DFT results

* F-passivated 2×1 Si(100) surface with each dimer atom capped by a single F, one impact of a neutral 5 eV H atom, incident along the normal, aimed at a point 0.1 Å from the highest Si atom, on a line that passes 0.59 Å from F 1.5 Å above the top and 0.10 Å from Si at the top, slab at 0 K, depths below the host's highest atom, negative above it: r²SCAN molecular dynamics (remark: the total energy wasn't well conserved; one trajectory, not a mean) potential energy gain after 13.9 fs 0.03 eV, potential energy gain after 16.7 fs 3.27 eV, potential energy gain after 30.9 fs 0.78 eV, potential energy gain after 47.2 fs 0.11 eV, potential energy gain after 66.8 fs 1.24 eV, potential energy gain after 86.2 fs 1.31 eV
* hydroxylated monoclinic HfO2(001), with 7.6 bridging OH per nm², then modified (OH replaced by F: 5.7 per nm²), recoil ejection of Hf from the surface, kick along the outward normal to the Hf atom, which has 4 Hf-O and 2 Hf-F bonds to the surface and lies 1.16 Å below the highest atom, 1.06 nm² cell at 0 K, one trajectory after a recoil of 21.52 eV: r²SCAN molecular dynamics (remark: may be off, as the trajectory didn't conserve energy well) potential energy gain after 11.8 fs 2.26 eV, potential energy gain after 22.3 fs 4.19 eV, potential energy gain after 35.8 fs 6.31 eV, potential energy gain after 49.3 fs 8.17 eV, potential energy gain after 65.8 fs 10.43 eV, potential energy gain after 85.3 fs 11.23 eV